Calculated properties

Within ωB97X-D3(BJ), the transition state of the gas-phase protolysis Sn(CH3)2Cl2 + HCl → Sn(CH3)Cl3 + CH4 (singlet path) is found to have a length of the forming H–C bond of 1.36 Å and a Mayer bond order between the bond-forming H and C atoms of 0.41.